Task: estimate the DFT (r2SCAN) result for In4Rh5V (space group No. 123).
Answer: bulk resistivity times mean free path along the axis where the product is largest 22.0 ×10⁻¹⁶ Ω m²

Task: estimate the r2SCAN shifted to the HSE06 gap result for CdGaSbO5 (space group C2/c).
Answer: n(0) 1.90, high-frequency dielectric constant 3.60, refractive index at 589 nm 1.94, static electronic birefringence 0.043, Δn(589 nm) 0.042 and constringence 32